Simulation summary

crystal; space group; system; functional; remark; result
Ni3CuO; Pm-3m; Ag substituting for Cu, 1 in 8; HSE06; doubtful: the cell isn't fully relaxed; density of states within about 0.4 eV of the Fermi level 0.454 states/eV per atom
CoNiCu3; I4mm; (110) surface, 7.0 Å film; r2SCAN; -; "density of states within about 0.2 eV of the Fermi level 0.625 states/eV per atom; spin polarisation near the Fermi level -57.51 %; largest spin moment on one atom 2.070 μB"